Simulation summary

r²SCAN gives a Zn atom (neighbours O at 1.91, 1.99 and 1.99 Å; nearest metal Zn at 2.79 Å; 2.22 Å from the defect) at an O vacancy (charge +1; the missing O was bonded to 3 In and 1 Zn; nearest metals In at 1.9 Å, Zn at 2.2 Å, In at 2.5 Å, In at 2.8 Å and In at 2.9 Å) in amorphous InGaZnO4 of low density (5.53 g/cm³) (remark: a learned potential made the glass; this form is never the stable one in HSE06) a l = 0 component of the spin population in the atom's PAW augmentation sphere of 0.038 electrons, a spin-up minus spin-down p occupancy of the atom's PAW sphere of 0.041 electrons and a d spin density integrated over the atom's PAW sphere of 0.015 electrons.